DFT results

Ta2NbAsP2 (Amm2), (110) surface, 9.5 Å film
functional: PET-MAD-S 1.6 (machine-learned potential)
γ_surf: 2.74 J/m²